Relaxed structures from a DFT study of one Re atom on free-standing monolayer 1H-MoS2 with Re in place of one Mo

They can include metastable forms and reference structures, such as a clean host or a free molecule. Learned potentials proposed many of the starting structures, and made any amorphous part.

A slab (Mo26Re2S54), relaxed in r2SCAN+rVV10:
82
Lattice="14.2758 8.2421 0 -14.2758 8.2421 0 0 0 17" pbc="T T F"
S -10.951 9.983 5.915
S 10.949 9.983 5.915
S -4.778 4.581 6.049
S -1.61 4.618 6.045
S 1.608 4.618 6.045
S 4.775 4.581 6.049
S -7.84 10.048 6.028
S 7.838 10.048 6.028
S -9.492 7.297 6.054
S -6.311 7.321 6.059
S -3.159 7.323 6.094
S -0.001 7.307 6.119
S 3.157 7.323 6.094
S 6.309 7.321 6.059
S 9.489 7.297 6.054
S -12.739 7.397 6.104
S 12.737 7.397 6.104
S -4.701 10.074 6.081
S -1.565 10.073 6.114
S 1.563 10.073 6.114
S 4.699 10.074 6.081
S -6.324 12.815 6.059
S -3.135 12.843 6.095
S -0.001 12.85 6.114
S 3.133 12.843 6.095
S 6.322 12.815 6.059
S -0.001 1.935 6.162
Mo -1.881 2.739 7.512
Mo 1.878 2.739 7.512
Mo -6.356 5.487 7.61
Mo -3.186 5.477 7.629
Mo 3.183 5.477 7.629
Mo 6.353 5.487 7.61
Mo -7.898 8.231 7.604
Mo -4.74 8.238 7.639
Mo 4.738 8.238 7.639
Mo 7.895 8.231 7.604
Mo -11.06 8.252 7.598
Mo 11.057 8.252 7.598
Mo -9.432 10.95 7.562
Mo -6.303 10.982 7.615
Mo 6.3 10.982 7.615
Mo 9.43 10.95 7.562
Mo -4.756 13.734 7.627
Mo 4.754 13.734 7.627
Re -0.001 0.124 7.651
Mo -0.001 5.471 7.668
Mo -1.581 8.231 7.67
Mo 1.578 8.231 7.67
Mo -3.145 11.005 7.656
Mo -0.001 11.008 7.674
Mo 3.142 11.005 7.656
Mo -1.572 13.797 7.656
Mo 1.57 13.797 7.656
Re -0.001 2.554 9.108
S -4.795 4.539 9.15
S -1.58 4.486 9.213
S 1.578 4.486 9.213
S 4.793 4.539 9.15
S -9.495 7.326 9.166
S -6.337 7.312 9.176
S -3.178 7.297 9.205
S -0.001 7.302 9.227
S 3.176 7.297 9.204
S 6.335 7.312 9.176
S 9.492 7.326 9.166
S -12.712 7.455 9.174
S 12.71 7.455 9.174
S -10.97 10.051 9.156
S -7.882 10.059 9.159
S -4.737 10.076 9.195
S -1.582 10.077 9.225
S 1.58 10.077 9.225
S 4.735 10.076 9.194
S 7.88 10.059 9.159
S 10.968 10.051 9.156
S -6.339 12.814 9.174
S 6.337 12.814 9.174
S -3.161 12.86 9.202
S -0.001 12.87 9.22
S 3.158 12.859 9.202
S -0.001 1.795 11.085

A slab (Mo26Re2S54), relaxed in r2SCAN+rVV10:
82
Lattice="14.2758 8.2421 0 -14.2758 8.2421 0 0 0 17" pbc="T T F"
S -0.021 1.998 5.949
S -1.63 4.664 6.047
S 4.797 10.015 6.043
S 3.264 12.743 5.957
S 4.741 4.542 6.104
S -4.793 4.594 6.07
S 1.577 4.61 6.078
S -9.628 7.334 6.116
S -6.411 7.342 6.103
S 3.17 7.309 6.073
S 6.36 7.285 6.089
S 9.533 7.323 6.106
S 12.685 7.326 6.118
S -3.226 7.364 6.089
S -0.032 7.35 6.073
S -11.162 10.01 6.123
S 1.568 10.047 6.071
S 7.931 10.05 6.071
S -7.984 10.06 6.125
S -4.797 10.082 6.117
S -1.616 10.07 6.108
S 11.076 10.083 6.065
S -0.055 12.748 6.069
S -6.349 12.805 6.121
S -3.177 12.817 6.125
S 6.339 12.816 6.072
S 1.413 15.525 6.234
Re -0.152 0.322 7.575
Mo -4.778 2.758 7.624
Mo -1.615 2.841 7.588
Mo 1.524 2.78 7.629
Mo -6.374 5.495 7.637
Mo -3.215 5.527 7.627
Mo -0.029 5.529 7.622
Mo 3.161 5.494 7.641
Mo 1.577 8.228 7.627
Mo 4.769 8.213 7.626
Mo 7.934 8.23 7.648
Mo 11.114 8.266 7.649
Mo 3.217 10.931 7.585
Mo 6.345 10.965 7.617
Mo 1.663 13.478 7.562
Mo 4.73 13.704 7.622
Mo 4.697 2.72 7.672
Mo 6.33 5.471 7.662
Mo 9.518 5.494 7.677
Mo -11.235 8.184 7.692
Mo -8.01 8.225 7.669
Mo -4.812 8.249 7.661
Mo -1.619 8.245 7.651
Mo -6.382 10.978 7.679
Mo -3.199 10.985 7.678
Mo -0.005 10.962 7.654
Mo -1.586 13.683 7.696
Re 0.849 15.194 9.145
S 3.071 1.789 9.215
S -3.181 1.883 9.173
S -0.073 1.982 9.201
S -4.786 4.585 9.186
S -1.625 4.634 9.176
S 1.558 4.608 9.185
S 4.723 4.562 9.216
S 7.913 4.574 9.227
S -9.628 7.28 9.214
S -6.405 7.313 9.211
S -3.216 7.334 9.204
S -0.015 7.335 9.192
S 3.168 7.322 9.187
S 6.341 7.311 9.202
S 9.532 7.346 9.213
S 1.618 10.045 9.173
S 4.774 10.038 9.174
S -7.991 10.053 9.228
S -4.795 10.064 9.231
S -1.599 10.059 9.218
S 7.925 10.073 9.187
S 3.22 12.716 9.177
S -3.194 12.806 9.245
S 6.325 12.801 9.178
S -1.521 15.569 9.233
S 0.026 12.81 9.27
S -12.605 7.333 11.051

A slab (Mo26Re2S54, net moment 2 μB), relaxed in r2SCAN+rVV10:
82
Lattice="14.2758 8.2421 0 -14.2758 8.2421 0 0 0 17" pbc="T T F"
S -3.468 12.658 6.575
S -3.17 1.9 6.89
S 4.743 4.538 6.9
S -7.951 4.606 6.905
S -4.78 4.632 6.854
S -1.586 4.612 6.877
S 1.592 4.572 6.908
S 7.865 4.565 6.86
S 0 7.328 6.856
S 3.201 7.303 6.856
S 6.354 7.311 6.857
S -6.411 7.35 6.9
S -3.2 7.352 6.858
S 9.541 7.376 6.856
S -4.817 10.036 6.858
S -7.986 10.056 6.924
S -1.55 10.073 6.858
S 1.632 10.056 6.892
S 4.778 10.073 6.872
S 7.925 10.09 6.853
S 0.165 12.763 6.919
S 0.013 1.862 6.974
S -9.612 7.342 6.997
S 12.75 7.518 6.957
S -11.14 10.021 6.994
S 3.19 12.831 6.963
S 1.459 15.538 7.181
Mo -1.774 13.624 7.955
Mo -4.784 2.809 8.408
Mo -6.352 5.519 8.442
Mo -3.186 5.533 8.418
Mo -0.004 5.525 8.436
Mo 3.185 5.498 8.444
Mo 6.332 5.489 8.434
Mo 9.5 5.498 8.353
Mo -4.789 8.246 8.433
Mo 1.616 8.207 8.41
Mo 4.783 8.23 8.417
Mo 7.937 8.248 8.406
Mo -1.596 8.251 8.408
Mo -6.368 10.987 8.434
Mo -3.192 10.98 8.353
Mo 6.358 10.988 8.432
Mo 4.74 2.743 8.501
Mo -1.587 2.831 8.476
Mo 1.583 2.795 8.521
Mo -9.497 5.484 8.518
Mo -7.968 8.248 8.5
Mo 11.078 8.348 8.474
Mo 0.058 10.927 8.473
Mo 3.232 10.96 8.471
Mo -11.161 8.239 8.606
Re -0.069 0.238 8.687
Mo 1.718 13.584 8.693
S -3.048 12.899 9.829
Re -0.731 14.238 9.796
S -3.25 1.97 9.993
S -7.877 4.56 10.019
S -4.763 4.622 9.982
S 4.764 4.599 10.019
S 7.954 4.596 9.961
S -1.609 4.667 10.003
S 1.591 4.66 10.022
S -6.348 7.337 10.017
S 3.203 7.324 9.982
S 6.366 7.328 9.976
S 9.511 7.317 9.951
S -3.181 7.355 9.976
S -0.005 7.353 9.974
S 1.654 9.96 9.99
S 4.814 10.028 10
S -7.923 10.091 10.039
S -4.746 10.097 9.962
S -1.615 10.076 9.952
S 7.942 10.075 9.971
S 3.166 1.871 10.104
S -0.002 2.06 10.14
S -9.519 7.321 10.097
S 3.354 12.715 10.14
S 1.476 15.549 10.184
S 12.581 7.954 10.385
S 0.439 12.41 10.425

A slab (Mo26Re2S54, net moment 2 μB), relaxed in r2SCAN+rVV10:
82
Lattice="14.2758 8.2421 0 -14.2758 8.2421 0 0 0 17" pbc="T T F"
S -0.004 2.135 6.558
S -4.744 4.577 6.81
S 4.736 4.577 6.81
S -1.606 4.653 6.798
S 1.598 4.652 6.798
S -6.329 7.316 6.81
S 6.321 7.316 6.81
S -3.15 7.367 6.841
S 3.141 7.367 6.841
S -11.091 10.021 6.834
S 11.082 10.021 6.834
S -7.939 10.068 6.815
S 7.93 10.068 6.815
S -6.358 12.807 6.833
S 6.349 12.807 6.833
S -9.522 7.3 6.878
S 9.513 7.3 6.878
S -0.004 7.389 6.86
S -4.75 10.076 6.856
S -1.549 10.137 6.945
S 1.541 10.137 6.945
S 4.742 10.076 6.856
S -3.174 12.809 6.934
S 3.165 12.809 6.935
S -1.655 15.477 6.96
S 1.646 15.477 6.96
S -0.004 12.915 7.142
Re -0.004 0.269 8.021
Mo -1.585 2.79 8.308
Mo 1.577 2.79 8.308
Mo -4.753 2.746 8.37
Mo 4.744 2.746 8.37
Mo -6.325 5.482 8.371
Mo -3.174 5.516 8.375
Mo -0.004 5.527 8.371
Mo 3.166 5.516 8.375
Mo 6.316 5.482 8.371
Mo -7.9 8.235 8.374
Mo -4.762 8.231 8.388
Mo 4.753 8.231 8.388
Mo 7.892 8.235 8.374
Mo -1.588 8.261 8.441
Mo 1.579 8.261 8.441
Mo -6.371 10.977 8.389
Mo 6.363 10.977 8.389
Mo -4.819 13.695 8.442
Mo 4.811 13.695 8.442
Mo -11.057 8.216 8.481
Mo 11.049 8.216 8.48
Mo -3.209 10.965 8.469
Mo 3.2 10.965 8.469
Mo -0.004 11.018 8.566
Mo -1.786 13.678 8.687
Mo 1.777 13.678 8.687
S -0.004 1.793 9.804
Re -0.004 15.454 9.824
S -3.154 1.871 9.925
S 3.145 1.872 9.925
S -4.744 4.574 9.928
S -1.586 4.582 9.908
S 1.577 4.582 9.908
S 4.735 4.574 9.928
S -6.329 7.305 9.934
S 6.321 7.305 9.934
S -7.955 10.067 9.934
S 7.946 10.067 9.933
S -7.856 4.55 9.96
S 7.848 4.55 9.96
S -9.387 7.318 9.965
S -3.188 7.317 9.959
S -0.004 7.314 9.977
S 3.179 7.318 9.959
S 9.379 7.318 9.965
S -4.823 10.025 9.97
S -1.621 10.05 10.049
S 1.613 10.05 10.049
S 4.815 10.026 9.969
S -3.378 12.689 10.105
S 3.369 12.689 10.105
S -0.004 12.862 10.2
S -12.107 7.102 10.442
S 12.098 7.102 10.441
